crystal; system; method; remark; result
a-In–Ga–Zn–O with cation ratio In:Ga:Zn = 2:1:3; "Zn atom (bonded to 4 O; 3.07 Å from the defect) at an O vacancy (charge 0; the missing O was bonded to 1 Ga and 2 Zn; nearest metals Ga at 1.4 Å, Zn at 1.5 Å, Zn at 2.1 Å, Zn at 3.1 Å and In at 3.5 Å)"; r2SCAN; "such values missed their lab check; a learned potential made the glass"; "QCC C_Q for Zn-67 30.6 MHz; ηQ 0.62"
amorphous In-Zn mixed oxide with a molar In-to-Zn ratio of 1:5; "Zn atom (bonded to 4 O; 3.41 Å from the defect) at an O vacancy (charge +2; the missing O was bonded to 2 In and 2 Zn; nearest metals Zn at 2.0 Å, In at 2.4 Å, Zn at 2.6 Å, In at 2.9 Å and Zn at 3.3 Å)"; LAK on r²SCAN geometries; "such values missed their lab check; a learned potential made the glass"; QCC C_Q for Zn-67 22.6 MHz
a-In–Ga–Zn–O with cation ratio In:Ga:Zn = 5:1:3; "Zn atom (bonded to 5 O; to 4 O without the defect; 1.55 Å from the defect) at an O vacancy with one H 3.7 Å away (charge +1; as H on metal; the missing O was bonded to 3 In and 1 Zn; the metals nearest to the vacant site are Zn at 1.6 Å, In at 2.1 Å, In at 2.6 Å, Zn at 3.0 Å and In at 3.0 Å)"; r2SCAN; "such values missed their lab check; a learned potential made the glass; the sign means little, as η is near 1"; "QCC C_Q for Zn-67 6.9 MHz; ηQ 0.98"
amorphous In-Zn mixed oxide with a molar In-to-Zn ratio of 2:1; "Zn atom (with a share of the trapped electrons; neighbours O at 1.96, 1.99 and 2.08 Å; nearest metal In at 2.82 Å; 4.08 Å from the defect) at interstitial H (charge -1; as a hydroxyl; nearest metals Zn at 2.5 Å, In at 2.5 Å, Zn at 2.5 Å, In at 2.9 Å and Zn at 3.1 Å)"; r2SCAN; "such values missed their lab check; a learned potential made the glass; it may ionize in a larger cell; metals trap two of the electrons, and in HSE06 such forms are almost never as stable as charge +1"; "QCC C_Q for Zn-67 -20.5 MHz; ηQ 0.38"